Calculated properties

cubic Au1 Pt3 (space group Pm-3m), Cu_Au defect, 1-in-8 replacement by LDA -> density of states within about 0.4 eV of the Fermi level 1.093 states/eV per atom